Calculated properties

## Ir(111) surface with a 1/4 ML (2×2) oxygen overlayer in fcc hollow sites, surface Ir atom (bonded to 9 Ir, and to Cl of the adsorbate; 1.2 Å below the adsorbate-free surface's top heavy atom; one of 2 alike) beside intact adsorbed SnCl4, areal coverage of 0.98 per square nanometer
RPBE ΔSCF on r2SCAN+rVV10 geometries results
remark: its lab check passed, but had no case like this; at best metastable, as a reacted form is lower
core-level Ir 4f7/2 binding energy (from the Fermi level, calibrated to one measured line): 60.49 eV
core-level Ir 4f7/2 binding-energy shift (relative to the substrate's own line): -0.32 eV